DFT results

At the r²SCAN level, YNiPb (space group #186) shows a density of 9.14 g/cm^3, a formation energy with respect to competing phases of 36 meV/atom, an energy of cohesion of 4.33 eV per atom and a DOS at the Fermi level of 0.86 per eV per atom. At the r²SCAN level, Ca2(O2)F2 (space group C2/m) shows a volume of 13.1 Å^3/atom.